Computed values

ordered Hf0.25Ti0.75O2 (Amm2, No. 38); GGA-PBEsol; m_h* (harmonic average over directions) 1.493 m_0; highest Γ-point phonon frequency of the simulation cell 774.5 cm-1
vacancy-ordered double perovskite Rb2TeCl6, neutral chlorine self-interstitial (Cl_{i}), relative to the pure elements, supercell of 36 atoms; PET-OMat-S (machine-learned potential); ΔE_f 0.7 eV
B2NP (P3m1); GGA-PBEsol; cell length a 2.876 Å; unit-cell edge length c 4.853 Å; theoretical density 3.181 g/cm3; average nearest-neighbour interatomic distance 1.689 Å; smallest interatomic separation 1.591 Å
Al1 In1 P1 Sb1 (P1, No. 1); GGA-PBE; cell length a 4.253 Å; b-axis length 7.484 Å; unit-cell edge length c 11.33 Å
HfTiS2Se2 (P-3m1), Br substituting for S, 12.5% Br; vdW-DF-cx; near-Fermi-level density of states (DOS, window half-width ≈ 0.4 eV) 0.308 states/eV per atom
Al1 La1 O4 Sr1 (I4mm, No. 107), bromine substituting for oxygen (BrO) (site 2 of 3), 1/20 substitution; PW91 (remark: doubtful); net μ_spin per cell 0.110 μB; largest local spin magnetic moment μ_spin 0.012 μB
ordered InP0.5As0.5(1 1 0) (I-42d, No. 122), 6.3 Å thick layer; GGA-PBEsol; γ_surf 0.7 J/m2
S4 Sn1 Zr1 (P2/m, No. 10), 2D form, 2L; rev-vdW-DF2; calculated energy gap 0.2 eV
zinc-blende GaAs (F-43m), (110) surface, 8.0 Å film; SevenNet-l3i5+D3(BJ) (machine-learned potential); γ_surf 0.8 J/m2; vs experiment: surface energy 0.76 J/m² (single crystal, (110) face, double cantilever beam)
Cl4 Mn1 Na2 (Pbam, No. 55); revPBE; largest local spin magnetic moment μ_spin 4.378 μB
Al2 As4 Ga3 Sb1 (Imm2, No. 44); PET-OMAD-S (machine-learned potential); bulk modulus K 60 GPa
ordered PtGe0.5Si0.5 (Pm, No. 6), neutral germanium antisite on the silicon site (GeSi) (site 4 of 4), relative to the pure elements, supercell of 32 atoms; GGA-PBEsol; ΔE_f 0.5 eV